Computed values

Task: estimate the PBEsol on HSE06 geometries result for interstitial H (charge -1; 1.0 Å into the amorphous GeO2 from the interface; nearest its centre are H at 0.0 Å, O at 1.0 Å and Ge at 2.0 Å) in a stack of GeO2/Ge(001) interface (remark: atoms' shifts narrowly missed their lab check; one small model of the interface; includes a wider rearrangement of the stack; atoms move off their sites; the H stays a proton, with its electrons on the stack's own atoms).
Answer: initial-state O 1s binding-energy shift caused by the defect (one atom 3.0 Å from the defect's centre, the 2nd highest in value of 3 sorts there) -0.36 eV, initial-state O 1s binding-energy shift caused by the defect (one atom 3.0 Å from the defect's centre, the highest in value of 3 sorts there) -0.29 eV, initial-state O 1s binding-energy shift caused by the defect (one atom 3.2 Å from the defect's centre) 0.06 eV, initial-state O 1s binding-energy shift caused by the defect (one atom 3.3 Å from the defect's centre) -0.16 eV, initial-state O 1s binding-energy shift caused by the defect (one atom 3.4 Å from the defect's centre) -0.02 eV and initial-state Ge 2p binding-energy shift caused by the defect (one atom 3.5 Å from the defect's centre) -0.39 eV

Task: estimate the PBEsol on HSE06 geometries result for interstitial O (charge -1; spin moment 1 μB; 4.1 Å into the amorphous SiO2 from the interface; nearest its centre are O at 0.0 Å, Si at 1.6 Å and Si at 1.6 Å) in a stack of SiO2 on (001) silicon under 1.5% in-plane biaxial compression (remark: atoms' shifts narrowly missed their lab check; one small model of the interface; includes a wider rearrangement of the stack; atoms move off their sites; a lower structure may be missing).
Answer: initial-state O 1s binding-energy shift caused by the defect (one atom 3.6 Å from the defect's centre) -0.07 eV, initial-state O 1s binding-energy shift caused by the defect (one atom 3.7 Å from the defect's centre) -0.22 eV and initial-state Si 2p binding-energy shift caused by the defect (one atom 3.7 Å from the defect's centre) -0.13 eV

Task: estimate the PBEsol on HSE06 geometries result for interstitial H (charge -1; 0.5 Å into the amorphous SiO2 from the interface; nearest its centre are H at 0.0 Å, Si at 1.5 Å and Hf at 2.1 Å) in a stack of monoclinic HfO2(001) slab supported on non-crystalline SiO2 (remark: atoms' shifts narrowly missed their lab check; one small model of the interface).
Answer: initial-state O 1s binding-energy shift caused by the defect (one atom 3.0 Å from the defect's centre, the lower in value of 2 sorts there) -0.51 eV, initial-state O 1s binding-energy shift caused by the defect (one atom 3.0 Å from the defect's centre, the higher in value of 2 sorts there) -0.32 eV, initial-state Si 2p binding-energy shift caused by the defect (one atom 3.0 Å from the defect's centre) -0.28 eV and initial-state O 1s binding-energy shift caused by the defect (one atom 3.3 Å from the defect's centre) -0.43 eV

Task: estimate the PBEsol on HSE06 geometries result for interstitial H (charge -1; 4.0 Å into the amorphous ZrO2 from the interface; nearest its centre are H at 0.0 Å, Zr at 2.1 Å and Zr at 2.2 Å) in a stack of amorphous ZrO2 on amorphous Al2O3 (remark: atoms' shifts narrowly missed their lab check; one small model of the interface; includes a wider rearrangement of the stack).
Answer: initial-state O 1s binding-energy shift caused by the defect (one atom 2.5 Å from the defect's centre, the higher in value of 2 sorts there) -0.07 eV, initial-state Zr 3d binding-energy shift caused by the defect (mean over 2 atoms 2.6 Å from the defect's centre) -0.05 eV, initial-state O 1s binding-energy shift caused by the defect (one atom 2.6 Å from the defect's centre) -0.13 eV, initial-state O 1s binding-energy shift caused by the defect (one atom 2.7 Å from the defect's centre) -0.10 eV, initial-state O 1s binding-energy shift caused by the defect (one atom 3.0 Å from the defect's centre) -0.29 eV and initial-state O 1s binding-energy shift caused by the defect (one atom 3.2 Å from the defect's centre) -0.16 eV